{"formula": "MoMgYNaO6", "sg": "Pc, #7", "xc": "r2SCAN", "magnetic moment [μB/atom]": 0.00}
{"formula": "Pd14MnLiS16", "sg": "P1, #1", "xc": "r2SCAN", "magnetic moment [μB/atom]": 0.00}
{"formula": "MoRb2CsO5", "sg": "I4/mcm, #140", "xc": "r2SCAN+U", "magnetic moment [μB/atom]": 0.00}
{"formula": "Pd2CsSb2", "sg": "I4/mmm, #139", "xc": "r2SCAN+rVV10", "magnetic moment [μB/atom]": 0.00}
{"formula": "Al8YLa7O24", "sg": "Pm-3m, #221", "xc": "HSE06", "magnetic moment [μB/atom]": 0.00}
{"formula": "WCs2SiN4", "sg": "F-43m, #216", "xc": "r2SCAN", "magnetic moment [μB/atom]": 0.00}
{"formula": "Y2Bi12PtRuO24", "sg": "P-1", "xc": "r2SCAN", "remark": "the magnetic order is undecided", "magnetic moment [μB/atom]": 0.05}
{"formula": "Li2ZrO3", "sg": "Cmcm", "xc": "r2SCAN", "magnetic moment [μB/atom]": 0.00}
{"formula": "Au2Ta3N2", "sg": "P6_3/mmc, #194", "xc": "r2SCAN", "magnetic moment [μB/atom]": 0.00}
{"formula": "In4Mg4SiTe12", "sg": "C2, #5", "xc": "r2SCAN+rVV10", "magnetic moment [μB/atom]": 0.00}
{"formula": "Nb14CoAl6C7", "sg": "P63/m", "xc": "r2SCAN", "remark": "the magnetic order is undecided", "magnetic moment [μB/atom]": 0.00}
{"formula": "Ce3Si3N", "sg": "Cmcm, #63", "xc": "r2SCAN", "magnetic moment [μB/atom]": 0.47}
{"formula": "AlLiC", "sg": "R-3m, #166", "xc": "r2SCAN", "magnetic moment [μB/atom]": 0.00}
{"formula": "TlBiMoO5", "sg": "P-1", "xc": "r2SCAN", "magnetic moment [μB/atom]": 0.00}
{"formula": "KB2C4N", "sg": "P-1", "xc": "r2SCAN+rVV10", "magnetic moment [μB/atom]": 0.00}
{"formula": "MoTaTi", "sg": "Cm, #8", "xc": "r2SCAN", "magnetic moment [μB/atom]": 0.00}
{"formula": "Ta2S", "sg": "Pbcm", "xc": "r2SCAN", "magnetic moment [μB/atom]": 0.00}
{"formula": "BiPb2Eu", "sg": "P4/mmm, #123", "xc": "r2SCAN+rVV10", "magnetic moment [μB/atom]": 0.00}
{"formula": "CrSrO3", "sg": "P4/mmm, #123", "xc": "r2SCAN", "magnetic moment [μB/atom]": 0.00}
{"formula": "Cu2CdSiTeS3", "sg": "Cm", "xc": "HSE06", "magnetic moment [μB/atom]": 0.00}
{"formula": "Ru2LaSbN", "sg": "Cmcm, #63", "xc": "r2SCAN", "magnetic moment [μB/atom]": 0.00}
{"formula": "MgZnO2", "sg": "Pna21", "xc": "r2SCAN", "magnetic moment [μB/atom]": 0.00}
{"formula": "Nb8Ag7O24", "sg": "Pm, #6", "xc": "r2SCAN", "remark": "the magnetic order is undecided", "magnetic moment [μB/atom]": 0.03}
{"formula": "Mn2ScB4", "sg": "Immm, #71", "xc": "r2SCAN", "magnetic moment [μB/atom]": 0.00}
{"formula": "PaK2Cl6", "sg": "P2_1/c, #14", "xc": "r2SCAN+rVV10", "remark": "the magnetic order is undecided", "magnetic moment [μB/atom]": 0.11}
{"formula": "YRh5", "sg": "P6/mmm", "xc": "r2SCAN", "magnetic moment [μB/atom]": 0.00}
{"formula": "In13Cd2Pt8LiCs", "sg": "P-4m2, #115", "xc": "r2SCAN+rVV10", "magnetic moment [μB/atom]": 0.00}
{"formula": "KSiTe2", "sg": "P4_2/n, #86", "xc": "r2SCAN+rVV10", "magnetic moment [μB/atom]": 0.00}
{"formula": "Zr2Ge2SiTe", "sg": "Cmcm, #63", "xc": "r2SCAN+rVV10", "magnetic moment [μB/atom]": 0.00}
{"formula": "GaPt2CsSe6", "sg": "P2/m, #10", "xc": "r2SCAN+rVV10", "magnetic moment [μB/atom]": 0.00}
{"formula": "V2TeO7", "sg": "P2_13, #198", "xc": "r2SCAN", "magnetic moment [μB/atom]": 0.00}
{"formula": "La2CdAs2P2", "sg": "P-1", "xc": "r2SCAN", "magnetic moment [μB/atom]": 0.00}